{"formula": "ordered Ta₀.₅Nb₀.₅Ga₃", "sg": "#12", "case": "neutral interstitial hydrogen, 24-atom cell, from the pure elements", "xc": "PBE", "formation enthalpy [eV]": 1.13}
{"formula": "willemite-II Si3N4", "sg": "I-43d", "case": "neutral N vacancy, 28-atom cell, N-rich", "xc": "MACE-MPA-0 (machine-learned potential)", "formation enthalpy [eV]": 4.32}